Calculated properties

- Al2 B2 Ga1 N5 (#8), +2% strain along the [001] axis, no transverse cell relaxation: PBEsol (remark: doubtful) mh* (harmonic average over directions) 0.809 m0
- ordered Hf0.5Zr0.5Sn0.5Ge0.5O4 (#82): PBE mh* (harmonic average over directions) 2.845 m0
- Na2TiO3 (C2/c), +1% uniaxial strain along [001]: PBE mh* (harmonic average over directions) 1.469 m0
- ordered Hf0.5Zr0.5O2 (#115), -1.6% isotropic strain within the (001) plane: LDA (remark: doubtful) mh* (harmonic average over directions) 1.200 m0
- Al1 Na1 Te2 (#140), -1% isotropic strain within the (001) plane: PBE mh* (harmonic average over directions) 0.741 m0, energy relative to the unstrained structure 0.916 meV/atom, average in-plane stress (tensile positive) -0.498 GPa
- SnSi5 (Imm2), at 1 GPa: revTPSS (remark: doubtful: the gap is so narrow that the bands may be inverted) mh* (harmonic average over directions) 0.199 m0
- Al2 La1 O12 Y5 (#8), under +2.25% shear between [001] and [010]: r2SCAN (remark: doubtful) mh* (harmonic average over directions) 1.986 m0
- Cl3 N1 Sr3 (#221): PBE+D3 mh* (harmonic average over directions) 0.540 m0